MgCN₂ (R3̄m), Cu_Mg center, at the chemical potential limit most favorable to the defect; r2SCAN with HSE06 band edges; formation energy in the +1 charge state with the Fermi level at the valence band maximum 2.87 eV; formation energy in the 0 charge state with the Fermi level at the valence band maximum 3.59 eV; formation energy in the -1 charge state with the Fermi level at the valence band maximum 5.87 eV; formation energy in the -3 charge state with the Fermi level at the valence band maximum 15.06 eV
CuY₃SiS₇ (P6₃), (101̄0) surface plane, terminated by S over S and Y; DFT (r2SCAN); mean in-plane tensile surface stress 1.0 N/m